Calculations on the H_i defect in IrO2 (P4_2/mnm, tetragonal) (most favorable position, H 1-fold coordinated by O) with DFT (r2SCAN) (remark: rough, from a coarse k-mesh) yield a defect relaxation volume of 3.3 Å³.
Calculations on the Si_i defect in AlN (in the lowest-energy configuration along its migration path) with DFT (PBEsol) (remark: a rival form or path lies close; not checked against measurements) yield a relaxation volume ΔV_rel of the 0 charge state of 21.8 Å³.